- As4CaCo6 (P-6m2): PBEsol average DOS within approximately ±0.4 eV of the Fermi level 0.695 states/eV per atom
- As4Cd2SiSn (I-42m), neutral Si vacancy defect, 32-atom cell: PBEsol average DOS within approximately ±0.4 eV of the Fermi level 0.347 states/eV per atom